{"formula": "Ti3N4", "sg": "C2/m", "xc": "derived from our DFT code (r2SCAN) and from the RPA on formation and cohesion (on PBEsol's orbitals)", "ΔE_f(RPA) − ΔE_f(DFT) [eV atom⁻¹]": 0.25}
{"formula": "cubic La3SnC", "sg": "Pm-3m", "xc": "derived from VASP (BEEF-vdW) and from the RPA on formation and cohesion (on PBEsol's orbitals)", "ΔE_f(RPA) − ΔE_f(DFT) [eV atom⁻¹]": -0.02}